Relaxed structures from a DFT study of P on Te's site next to interstitial H in CdTe (F-43m)

They can include metastable forms and reference structures, such as a clean host or a free molecule. Learned potentials proposed many of the starting structures, and made any amorphous part.

A periodic cell (Cd128HPTe127), relaxed in HSE06:
257
Lattice="-13.1276 13.1276 13.1276 13.1276 -13.1276 13.1276 13.1276 13.1276 -13.1276" pbc="T T T"
Cd 9.848 13.125 -9.85
Te 8.204 8.204 -8.206
Te 14.767 8.205 -8.207
Te 11.488 11.485 -8.208
Cd 6.567 6.562 -6.564
Cd 13.125 6.565 -6.567
Cd 9.847 9.846 -6.567
Te 14.765 4.923 -4.924
Te 4.925 8.206 -4.925
Te 11.482 8.201 -4.923
Te 8.204 11.487 -4.927
Cd 13.125 3.28 -3.282
Cd 19.685 3.278 -3.275
Cd 3.289 6.572 -3.275
Cd 9.838 6.554 -3.286
Cd 16.408 6.561 -3.283
Cd 6.566 9.847 -3.284
Cd 13.127 9.842 -3.287
Cd 9.845 13.127 -3.287
Cd 6.565 16.411 -3.285
Cd 3.293 19.701 -3.271
Te 8.203 1.639 -1.641
Te 14.769 1.646 -1.637
Te 4.921 4.918 -1.643
Te 11.485 4.923 -1.641
Te 18.048 4.924 -1.637
Te 1.638 8.206 -1.639
Te 8.203 8.201 -1.643
Te 14.766 8.202 -1.642
Te 4.916 11.484 -1.648
Te 11.485 11.485 -1.645
Te 8.206 14.768 -1.643
Te 4.927 18.044 -1.637
Te 1.64 21.333 -1.642
Cd 13.124 0.003 -0.001
Cd 19.693 0 0.003
Cd 3.278 3.257 -0.021
Cd 9.843 3.28 -0.002
Cd 16.405 3.289 0.01
Cd 0 6.562 0.003
Cd 6.562 6.559 -0.002
Cd 13.127 6.56 0.002
Cd 3.28 9.847 0.002
Cd 9.85 9.839 -0.006
Cd 6.551 13.133 -0.013
Cd 3.279 16.411 0.001
Cd 0.004 19.698 -0.007
Te 8.205 -1.638 1.641
Te 14.768 -1.637 1.64
Te -1.636 1.635 1.636
Te 4.923 1.639 1.639
Te 11.488 1.645 1.642
Te 18.051 1.642 1.641
Te 1.645 4.91 1.628
Te 8.205 4.924 1.642
Te -1.642 8.204 1.641
Te 4.921 8.201 1.64
Te 11.489 8.206 1.645
Te 1.637 11.487 1.64
Te 8.184 11.474 1.621
Te 4.921 14.768 1.642
Te 1.637 18.05 1.641
Te -1.639 21.332 1.639
Te 14.772 4.936 1.654
Cd 9.808 13.122 3.244
Cd 6.565 -3.28 3.28
Cd 13.128 -3.277 3.281
Cd 3.277 -0.006 3.272
Cd 9.845 0.003 3.281
Cd 16.409 0.003 3.283
Cd 0.002 3.28 3.278
Cd 6.562 3.28 3.279
Cd 13.129 3.286 3.284
Cd 19.689 3.284 3.284
Cd -3.284 6.566 3.283
Cd 3.278 6.554 3.274
Cd 9.849 6.558 3.285
Cd 16.405 6.585 3.307
Cd -0.003 9.846 3.283
Cd 6.558 9.839 3.286
Cd 13.176 9.815 3.27
Cd -3.286 13.126 3.284
Cd 3.277 13.127 3.281
Cd -0.003 16.41 3.281
Cd 6.561 16.411 3.28
Cd -3.28 19.693 3.279
Cd 3.279 19.69 3.28
Cd 0.005 22.978 3.272
Te 8.206 -4.921 4.923
Te 14.77 -4.919 4.922
Te 4.922 -1.639 4.921
Te 11.486 -1.639 4.922
Te 18.054 -1.641 4.918
Te 1.643 1.639 4.92
Te 8.206 1.645 4.924
Te 14.77 1.644 4.924
Te 21.334 1.64 4.918
Te -1.64 4.921 4.918
Te 4.923 4.923 4.921
Te 11.492 4.927 4.928
Te 18.05 4.924 4.924
Te -4.924 8.205 4.924
Te 1.641 8.201 4.918
Te 8.209 8.206 4.925
Te 11.445 11.442 4.882
Te -1.644 11.485 4.924
Te 4.919 11.485 4.922
Te -4.927 14.763 4.928
Te 1.638 14.769 4.922
Te 8.207 14.768 4.923
Te -1.645 18.049 4.924
Te 4.921 18.049 4.923
Te 14.794 8.238 4.965
Cd 6.55 -6.551 6.558
Cd 13.123 -6.553 6.559
Cd 3.278 -3.278 6.559
Cd 9.845 -3.277 6.564
Cd 16.413 -3.277 6.563
Cd -0.001 0.001 6.559
Cd 6.563 0.002 6.56
Cd 13.126 0.004 6.563
Cd 19.69 0.003 6.561
Cd -3.283 3.283 6.56
Cd 3.282 3.28 6.561
Cd 9.847 3.286 6.566
Cd 16.405 3.291 6.569
Cd -6.57 6.57 6.568
Cd -0.003 6.565 6.561
Cd 6.566 6.56 6.564
Cd 13.126 6.584 6.563
Cd 3.277 9.842 6.563
Cd 9.833 9.815 6.612
Cd -3.291 9.85 6.569
Cd -0.004 13.129 6.562
Cd 6.553 13.132 6.559
Cd -3.286 16.407 6.565
Cd 3.277 16.411 6.564
Te 8.184 -8.185 8.217
Te 14.768 -8.19 8.204
Te 4.916 -4.916 8.207
Te 11.485 -4.919 8.206
Te 1.639 -1.639 8.204
Te 8.204 -1.638 8.204
Te 14.767 -1.64 8.203
Te -1.641 1.641 8.202
Te 4.927 1.646 8.205
Te 11.488 1.644 8.206
Te 18.05 1.643 8.203
Te -4.923 4.922 8.201
Te 1.64 4.923 8.201
Te 8.218 4.936 8.208
Te 14.77 4.936 8.206
Te -8.206 8.206 8.204
Te -1.643 8.205 8.203
Te 4.921 8.202 8.202
Te 11.528 8.238 8.231
Te -4.936 11.485 8.206
Te 1.64 11.488 8.203
Te 8.189 11.487 8.204
Te -1.644 14.767 8.206
Te 4.919 14.77 8.206
Te -4.936 18.037 8.208
Cd 6.566 -3.281 9.845
Cd 13.127 -3.277 9.849
Cd 3.285 0 9.841
Cd 9.847 0.003 9.846
Cd 16.406 0.005 9.842
Cd 0 3.283 9.841
Cd 6.573 3.289 9.842
Cd 13.133 3.291 9.841
Cd -3.284 6.562 9.843
Cd 3.281 6.561 9.844
Cd 9.87 6.585 9.841
Cd -0.005 9.849 9.842
Cd 13.28 9.942 9.75
Cd -3.291 13.122 9.841
Cd 3.277 13.128 9.849
Cd -6.585 16.385 9.842
Cd 13.176 -9.833 9.876
Cd 9.85 -6.558 9.852
Cd -6.574 9.834 9.857
Cd 6.555 9.839 9.852
Cd 9.833 13.079 9.876
Te 11.488 -8.209 11.485
Te 8.203 -4.921 11.49
Te 4.925 -1.639 11.485
Te 11.481 -1.641 11.49
Te 1.642 1.642 11.483
Te 8.204 1.642 11.487
Te 14.767 1.643 11.486
Te -1.64 4.921 11.485
Te 4.926 4.924 11.485
Te 11.488 4.924 11.486
Te -4.917 8.2 11.491
Te 1.643 8.211 11.48
Te 8.209 8.207 11.484
Te -8.206 11.487 11.485
Te -1.643 11.489 11.486
Te 4.921 11.489 11.489
Te 11.528 11.461 11.454
Te 8.209 14.766 11.485
Cd 9.849 -9.849 13.133
Cd 6.562 -6.562 13.133
Cd 3.288 -3.289 13.119
Cd 9.838 -3.278 13.137
Cd -0.005 0.005 13.117
Cd 6.567 0 13.13
Cd 13.125 0.003 13.126
Cd -3.284 3.283 13.125
Cd 3.288 3.277 13.121
Cd 9.847 3.284 13.125
Cd -6.563 6.563 13.128
Cd -0.005 6.577 13.114
Cd 6.569 6.566 13.126
Cd -9.835 9.834 13.117
Cd -3.284 9.848 13.129
Cd 3.281 9.847 13.13
Cd 9.87 9.849 13.106
Cd -6.57 13.123 13.121
Te 1.653 4.943 14.748
Te 8.205 -8.205 14.768
Te 4.921 -4.921 14.773
Te 1.64 -1.641 14.753
Te 8.192 -1.645 14.782
Te -1.641 1.641 14.771
Te 4.922 1.639 14.773
Te 11.482 1.64 14.77
Te -4.921 4.92 14.771
Te 8.204 4.922 14.769
Te -8.2 8.2 14.774
Te -1.64 8.206 14.77
Te 4.927 8.207 14.767
Te -11.485 11.485 14.755
Te 8.218 11.483 14.755
Cd 6.543 -3.278 16.434
Cd 3.312 -0.049 16.397
Cd 0.005 3.319 16.372
Cd 6.569 3.278 16.413
Cd -3.284 6.566 16.408
Cd 3.288 6.57 16.414
Cd 6.573 9.85 16.402
Te 1.685 1.682 18.009
Te 4.89 -1.667 18.092
Te -1.641 4.92 18.051
Te 4.922 4.918 18.053
Cd -0.357 0.357 19.334
Cd 6.544 0.001 19.69
Cd -3.32 3.32 19.697
Cd 3.312 3.294 19.74
Cd 3.186 -3.186 19.844
H 1.017 -1.016 20.708
Te 4.89 1.599 21.358
Te -1.682 1.682 21.376
P 1.839 -1.839 21.53
Cd 3.186 -0.153 22.877
Te 1.667 1.599 24.581
Cd -0.001 0.001 26.235

A periodic cell (Cd128HPTe127), relaxed in DD-r2SCAN (13.3% exact exchange):
257
Lattice="-13.0834 13.0834 13.0834 13.0834 -13.0834 13.0834 13.0834 13.0834 -13.0834" pbc="T T T"
Cd 9.815 13.08 -9.815
Te 8.178 8.176 -8.177
Te 14.718 8.176 -8.178
Te 11.451 11.445 -8.178
Te 8.179 14.717 -8.18
Cd 6.546 6.539 -6.541
Cd 13.082 6.542 -6.544
Cd 9.815 9.811 -6.543
Cd 6.541 13.086 -6.543
Te 14.716 4.905 -4.906
Te 4.909 8.177 -4.908
Te 11.444 8.172 -4.904
Te 8.177 11.447 -4.908
Te 4.907 14.72 -4.906
Cd 13.081 3.268 -3.27
Cd 19.62 3.266 -3.263
Cd 3.278 6.549 -3.263
Cd 9.806 6.531 -3.274
Cd 16.353 6.538 -3.271
Cd 6.545 9.812 -3.271
Cd 13.084 9.808 -3.274
Cd 9.812 13.083 -3.274
Cd 6.543 16.356 -3.271
Cd 3.281 19.638 -3.26
Te 8.176 1.632 -1.634
Te 14.72 1.639 -1.63
Te 21.265 1.633 -1.634
Te 4.905 4.901 -1.636
Te 11.447 4.905 -1.634
Te 17.988 4.906 -1.63
Te 1.634 8.178 -1.632
Te 8.177 8.172 -1.636
Te 14.717 8.173 -1.635
Te 4.901 11.445 -1.64
Te 11.447 11.446 -1.638
Te 1.635 14.72 -1.634
Te 8.18 14.718 -1.635
Te 4.91 17.985 -1.631
Cd 13.081 0.001 0
Cd 19.627 -0.001 0.005
Cd 3.269 3.245 -0.019
Cd 9.811 3.268 0
Cd 16.35 3.277 0.011
Cd 0 6.539 0.005
Cd 6.54 6.536 0
Cd 13.084 6.537 0.003
Cd 3.27 9.813 0.004
Cd 9.817 9.805 -0.004
Cd -0.002 13.085 0
Cd 6.53 13.088 -0.011
Cd 3.27 16.356 0.002
Cd 0.006 19.634 -0.009
Te 8.175 -1.633 1.635
Te 14.719 -1.633 1.637
Te -1.629 1.629 1.633
Te 4.907 1.632 1.636
Te 11.45 1.638 1.639
Te 17.99 1.636 1.637
Te 1.64 4.892 1.623
Te 8.178 4.906 1.637
Te -1.636 8.176 1.637
Te 4.905 8.172 1.636
Te 11.45 8.176 1.641
Te 1.633 11.447 1.636
Te 8.159 11.436 1.619
Te -1.639 14.716 1.639
Te 4.906 14.718 1.639
Te 1.632 17.991 1.635
Te -1.633 21.259 1.635
Te 14.723 4.918 1.65
Cd 9.781 13.072 3.241
Cd 6.543 -3.27 3.269
Cd 13.083 -3.267 3.271
Cd 3.267 -0.007 3.263
Cd 9.811 0.001 3.27
Cd 16.355 0.001 3.274
Cd 0.003 3.268 3.269
Cd 6.541 3.268 3.27
Cd 13.086 3.273 3.275
Cd 19.624 3.272 3.274
Cd -3.273 6.542 3.274
Cd 3.267 6.531 3.265
Cd 9.816 6.534 3.276
Cd 16.352 6.56 3.297
Cd -0.002 9.811 3.274
Cd 6.537 9.805 3.277
Cd 13.133 9.778 3.258
Cd -3.274 13.08 3.274
Cd 3.267 13.083 3.271
Cd -0.002 16.355 3.27
Cd 6.543 16.353 3.272
Cd -3.268 19.625 3.27
Cd 3.27 19.623 3.269
Cd 0.007 22.899 3.263
Te 8.18 -4.906 4.908
Te 14.72 -4.904 4.907
Te 4.907 -1.635 4.906
Te 11.447 -1.634 4.907
Te 17.995 -1.637 4.903
Te 1.638 1.633 4.905
Te 8.179 1.638 4.909
Te 14.721 1.637 4.91
Te -1.634 4.904 4.904
Te 4.907 4.905 4.906
Te 11.454 4.909 4.914
Te 17.991 4.906 4.91
Te -4.907 8.176 4.91
Te 1.637 8.172 4.902
Te 8.181 8.176 4.91
Te 14.746 8.207 4.949
Te -1.638 11.445 4.91
Te 4.903 11.446 4.906
Te 11.413 11.397 4.873
Te -4.91 14.712 4.913
Te 1.634 14.719 4.907
Te 8.184 14.716 4.91
Te -1.639 17.987 4.909
Te 4.906 17.987 4.908
Cd 6.53 -6.531 6.537
Cd 13.079 -6.532 6.538
Cd 3.268 -3.269 6.539
Cd 9.812 -3.267 6.543
Cd 16.358 -3.267 6.543
Cd -0.001 0.001 6.539
Cd 6.541 0.001 6.54
Cd 13.082 0.003 6.542
Cd -3.273 3.272 6.541
Cd 3.271 3.268 6.541
Cd 9.815 3.273 6.545
Cd 16.35 3.278 6.549
Cd -0.003 6.542 6.541
Cd 6.544 6.537 6.543
Cd -6.551 6.551 6.549
Cd 13.083 6.56 6.542
Cd -3.279 9.816 6.549
Cd 3.267 9.808 6.543
Cd -0.003 13.084 6.541
Cd 6.532 13.087 6.538
Cd -3.274 16.351 6.545
Cd 3.267 16.354 6.543
Cd 9.799 9.778 6.593
Te 8.159 -8.16 8.19
Te 14.719 -8.163 8.178
Te 4.901 -4.902 8.18
Te 11.447 -4.904 8.18
Te 1.634 -1.635 8.178
Te 8.177 -1.633 8.178
Te 14.717 -1.636 8.177
Te -1.636 1.636 8.176
Te 4.911 1.639 8.179
Te 11.45 1.637 8.18
Te -4.908 4.907 8.175
Te 1.635 4.906 8.175
Te 8.191 4.918 8.183
Te 14.721 4.918 8.181
Te -1.637 8.176 8.177
Te 4.905 8.173 8.176
Te 11.489 8.207 8.205
Te -4.919 11.445 8.18
Te 1.635 11.449 8.177
Te 8.162 11.447 8.178
Te -1.638 14.716 8.18
Te 4.903 14.719 8.18
Te -4.919 17.975 8.182
Cd 13.231 9.916 9.709
Cd 13.133 -9.8 9.847
Cd 9.817 -6.537 9.82
Cd 6.544 -3.271 9.813
Cd 13.084 -3.267 9.817
Cd 3.274 -0.001 9.81
Cd 9.815 0.001 9.814
Cd 16.352 0.003 9.811
Cd 0 3.271 9.809
Cd 6.552 3.277 9.81
Cd 13.09 3.278 9.81
Cd -3.273 6.54 9.812
Cd 3.27 6.538 9.813
Cd 9.838 6.56 9.811
Cd -6.555 9.802 9.824
Cd -0.004 9.815 9.811
Cd 6.534 9.805 9.821
Cd 9.799 13.033 9.847
Cd -3.279 13.076 9.81
Cd 3.267 13.083 9.817
Cd -6.561 16.329 9.811
Te 11.45 -8.182 11.449
Te 4.909 -1.634 11.448
Te 1.637 1.636 11.445
Te 8.178 1.636 11.45
Te -1.635 4.903 11.449
Te 4.911 4.906 11.448
Te 11.451 4.906 11.45
Te 1.638 8.182 11.444
Te 8.182 8.178 11.447
Te 14.714 8.185 11.441
Te -1.637 11.448 11.449
Te 11.489 11.421 11.418
Te -8.185 11.452 11.441
Te 8.176 -4.906 11.453
Te 11.444 -1.637 11.453
Te -4.902 8.173 11.452
Te 4.905 11.449 11.452
Cd 9.817 -9.817 13.091
Cd 6.54 -6.541 13.09
Cd 3.278 -3.279 13.077
Cd 9.806 -3.268 13.094
Cd -0.004 0.004 13.074
Cd 6.546 -0.001 13.086
Cd -3.27 3.27 13.085
Cd 3.277 3.266 13.079
Cd 9.815 3.272 13.083
Cd -6.541 6.54 13.085
Cd 6.547 6.542 13.083
Cd -0.005 6.553 13.073
Cd -9.802 9.802 13.071
Cd -3.273 9.813 13.086
Cd 3.27 9.813 13.088
Cd 9.838 9.814 13.065
Cd -6.552 13.077 13.074
Te 8.178 -8.179 14.72
Te 4.905 -4.906 14.725
Te 1.635 -1.636 14.705
Te 8.164 -1.64 14.733
Te -1.633 1.632 14.727
Te 4.906 1.633 14.724
Te -4.903 4.903 14.723
Te 1.647 4.923 14.702
Te 8.177 4.905 14.721
Te -8.174 8.173 14.724
Te -1.635 8.177 14.722
Te 4.911 8.178 14.719
Te -11.445 11.445 14.707
Te 8.191 11.443 14.707
Cd 3.304 -0.05 16.342
Cd 0.011 3.301 16.324
Cd 6.552 9.816 16.348
Cd 6.522 -3.269 16.38
Cd 6.549 3.266 16.359
Cd -3.27 6.54 16.356
Cd 3.277 6.546 16.36
Te 4.876 -1.663 18.032
Te 1.686 1.669 17.956
Te -1.633 4.899 17.993
Te 4.907 4.902 17.992
Cd -0.343 0.342 19.283
Cd 6.523 0 19.625
Cd -3.302 3.301 19.637
Cd 3.305 3.284 19.676
Cd 3.167 -3.167 19.774
H 0.997 -0.997 20.623
Te 4.898 -4.899 21.257
Te 4.876 1.594 21.288
Te -1.67 1.669 21.312
P 1.818 -1.818 21.444
Cd 3.167 -0.148 22.792
Te 1.663 1.593 24.501
Cd 0 0 26.149

A periodic cell (Cd128HPTe127), relaxed in r2SCAN:
257
Lattice="-13.1149 13.1149 13.1149 13.1149 -13.1149 13.1149 13.1149 13.1149 -13.1149" pbc="T T T"
Cd 9.839 13.112 -9.838
Te 8.198 8.195 -8.197
Te 14.754 8.196 -8.198
Te 11.478 11.472 -8.198
Te 8.199 14.752 -8.199
Cd 6.562 6.555 -6.556
Cd 13.113 6.558 -6.559
Cd 9.838 9.835 -6.558
Cd 6.557 13.117 -6.558
Te 14.751 4.917 -4.917
Te 4.921 8.197 -4.919
Te 11.471 8.191 -4.916
Te 8.197 11.475 -4.92
Te 4.918 14.755 -4.918
Cd 13.113 3.276 -3.277
Cd 19.667 3.273 -3.272
Cd 9.829 6.546 -3.282
Cd 3.286 6.565 -3.271
Cd 16.393 6.554 -3.279
Cd 6.561 9.836 -3.278
Cd 13.115 9.832 -3.282
Cd 9.835 13.114 -3.282
Cd 6.559 16.396 -3.279
Cd 3.289 19.687 -3.268
Te 8.196 1.636 -1.638
Te 14.755 1.643 -1.634
Te 21.316 1.637 -1.638
Te 4.917 4.913 -1.64
Te 11.475 4.916 -1.638
Te 18.032 4.918 -1.634
Te 1.638 8.197 -1.635
Te 8.196 8.192 -1.64
Te 14.752 8.193 -1.64
Te 4.913 11.473 -1.643
Te 11.475 11.473 -1.642
Te 1.639 14.755 -1.638
Te 8.199 14.754 -1.639
Te 4.921 18.029 -1.636
Cd 13.112 0.001 0
Cd 19.674 -0.001 0.006
Cd 3.277 3.253 -0.018
Cd 9.834 3.275 0
Cd 16.39 3.285 0.011
Cd 0 6.555 0.005
Cd 6.556 6.552 0
Cd 13.115 6.552 0.003
Cd 3.278 9.836 0.004
Cd 9.841 9.829 -0.004
Cd -0.002 13.117 0
Cd 6.547 13.12 -0.01
Cd 3.278 16.396 0.002
Te 8.194 -1.637 1.638
Te 14.754 -1.637 1.64
Te -1.633 1.633 1.637
Te 4.919 1.636 1.64
Te 11.477 1.642 1.642
Te 18.034 1.64 1.641
Te 1.644 4.904 1.628
Te 8.198 4.917 1.641
Te -1.64 8.196 1.641
Te 4.917 8.192 1.64
Te 11.477 8.196 1.644
Te 1.636 11.475 1.64
Te 8.18 11.464 1.624
Te -1.643 14.752 1.642
Te 4.918 14.754 1.643
Te 1.636 18.035 1.638
Te -1.636 21.31 1.64
Te 14.758 4.93 1.654
Cd 6.559 -3.279 3.277
Cd 13.115 -3.275 3.278
Cd 3.275 -0.007 3.271
Cd 9.834 0.001 3.277
Cd 16.394 0.001 3.282
Cd 0.003 3.276 3.277
Cd 6.556 3.275 3.278
Cd 13.118 3.281 3.282
Cd 19.671 3.28 3.283
Cd 3.275 6.547 3.273
Cd 9.84 6.55 3.283
Cd -3.281 6.558 3.283
Cd 16.392 6.576 3.304
Cd -0.002 9.835 3.282
Cd 6.553 9.829 3.284
Cd 13.166 9.801 3.265
Cd -3.282 13.111 3.282
Cd 3.275 13.114 3.278
Cd 9.808 13.102 3.251
Cd -0.002 16.395 3.277
Cd 6.559 16.392 3.28
Cd -3.276 19.673 3.278
Cd 3.278 19.67 3.277
Cd 0.007 22.955 3.271
Te 8.199 -4.919 4.919
Te 14.756 -4.915 4.918
Te 4.919 -1.639 4.917
Te 11.475 -1.638 4.918
Te 18.038 -1.641 4.915
Te 1.642 1.636 4.917
Te 8.199 1.642 4.921
Te 14.757 1.641 4.922
Te -1.638 4.916 4.916
Te 4.919 4.917 4.918
Te 11.482 4.921 4.925
Te 18.034 4.918 4.922
Te -4.919 8.196 4.922
Te 1.64 8.192 4.915
Te 8.201 8.196 4.921
Te 11.442 11.421 4.886
Te -1.642 11.472 4.922
Te 4.915 11.473 4.918
Te -4.922 14.747 4.925
Te 1.637 14.754 4.918
Te 8.205 14.751 4.922
Te -1.642 18.03 4.921
Te 4.918 18.03 4.919
Te 14.782 8.227 4.961
Cd 6.547 -6.547 6.553
Cd 13.11 -6.548 6.554
Cd 3.276 -3.277 6.555
Cd 9.835 -3.275 6.558
Cd 16.397 -3.275 6.559
Cd -0.001 0.001 6.556
Cd 6.557 0.001 6.556
Cd 13.114 0.002 6.557
Cd -3.281 3.281 6.557
Cd 3.279 3.276 6.557
Cd 9.839 3.281 6.561
Cd 16.389 3.287 6.565
Cd -0.003 6.558 6.557
Cd 6.56 6.552 6.559
Cd 13.114 6.576 6.558
Cd -3.287 9.84 6.565
Cd 3.275 9.832 6.559
Cd 9.822 9.801 6.61
Cd -0.003 13.115 6.557
Cd 6.548 13.119 6.554
Cd -3.281 16.39 6.561
Cd 3.275 16.394 6.558
Te 8.18 -8.181 8.209
Te 14.754 -8.182 8.198
Te 4.914 -4.914 8.2
Te 11.475 -4.915 8.199
Te 1.638 -1.639 8.197
Te 8.197 -1.637 8.197
Te 14.753 -1.64 8.196
Te -1.64 1.64 8.196
Te 4.923 1.643 8.199
Te 11.478 1.641 8.2
Te -4.921 4.92 8.194
Te 1.639 4.918 8.195
Te 8.211 4.93 8.202
Te 14.757 4.931 8.2
Te -1.641 8.196 8.197
Te 4.917 8.193 8.196
Te 11.518 8.227 8.226
Te -4.932 11.472 8.2
Te 1.639 11.476 8.196
Te 8.181 11.475 8.198
Te -8.228 14.711 8.226
Te -1.641 14.751 8.2
Te 4.915 14.754 8.199
Te -4.931 18.018 8.202
Cd 13.262 9.944 9.729
Cd 9.841 -6.553 9.843
Cd 6.561 -3.279 9.836
Cd 13.115 -3.275 9.841
Cd 3.283 -0.001 9.833
Cd 9.838 0.001 9.837
Cd 16.391 0.003 9.835
Cd 0 3.279 9.833
Cd 6.568 3.285 9.833
Cd 13.122 3.287 9.833
Cd -3.282 6.555 9.836
Cd 3.278 6.554 9.837
Cd 9.861 6.576 9.835
Cd -6.573 9.826 9.847
Cd -0.004 9.838 9.835
Cd 6.549 9.828 9.845
Cd -3.287 13.107 9.833
Cd 3.275 13.114 9.841
Cd -6.577 16.368 9.835
Cd 13.166 -9.823 9.872
Cd 9.822 13.063 9.872
Te 11.518 11.447 11.446
Te -11.448 14.711 11.446
Te 11.477 -8.201 11.477
Te 8.197 -4.917 11.48
Te 4.921 -1.638 11.475
Te 11.471 -1.641 11.481
Te 1.641 1.64 11.473
Te 8.198 1.639 11.477
Te -1.639 4.915 11.476
Te 4.922 4.918 11.475
Te 11.479 4.918 11.477
Te -4.915 8.194 11.479
Te 1.641 8.201 11.472
Te 8.202 8.198 11.475
Te 14.748 8.207 11.466
Te -8.208 11.482 11.466
Te -1.641 11.475 11.477
Te 4.917 11.477 11.48
Cd 9.84 -9.841 13.123
Cd 6.556 -6.557 13.121
Cd 3.286 -3.287 13.107
Cd 9.829 -3.276 13.126
Cd -0.005 0.004 13.105
Cd 6.562 -0.001 13.118
Cd -3.278 3.277 13.117
Cd 3.285 3.274 13.111
Cd 9.839 3.28 13.115
Cd -6.557 6.556 13.116
Cd -0.005 6.568 13.105
Cd 6.562 6.558 13.115
Cd 13.122 6.568 13.105
Cd -9.826 9.826 13.101
Cd -3.282 9.836 13.117
Cd 3.278 9.836 13.119
Cd 9.861 9.837 13.097
Cd -6.568 13.108 13.105
Te 1.64 -1.64 14.739
Te 1.651 4.934 14.738
Te -11.473 11.472 14.742
Te 8.211 11.471 14.743
Te 8.198 -8.198 14.755
Te 4.917 -4.917 14.76
Te 8.184 -1.644 14.769
Te -1.636 1.636 14.763
Te 4.919 1.637 14.759
Te -4.915 4.915 14.758
Te 8.197 4.916 14.756
Te -8.194 8.193 14.758
Te -1.639 8.196 14.758
Te 4.922 8.197 14.755
Cd 6.538 -3.277 16.419
Cd 3.314 -0.052 16.38
Cd 0.012 3.306 16.366
Cd 6.565 3.274 16.398
Cd -3.278 6.555 16.395
Cd 3.285 6.562 16.399
Cd 6.568 9.839 16.388
Te 1.693 1.672 18.001
Te -1.636 4.91 18.037
Te 4.919 4.913 18.036
Te 4.887 -1.668 18.076
Cd -0.339 0.338 19.334
Cd 6.546 -6.547 19.68
Cd 6.538 0 19.672
Cd -3.307 3.306 19.685
Cd 3.314 3.292 19.724
Cd 3.17 -3.171 19.82
H 0.995 -0.996 20.669
Te 4.907 -4.908 21.306
Te -1.672 1.672 21.366
P 1.82 -1.82 21.493
Cd 3.171 -0.148 22.844
Cd -0.001 0 26.212
